With MACE-MPA-0 (machine-learned potential), we obtain for tetragonal Hf2Li [I4/mmm, tetragonal] (remark: doubtful: it relaxed to a cell whose proportions differ from the given one's by over 8%) a lowest optical phonon frequency at Γ (imaginary shown as negative) of 109.6 cm-1.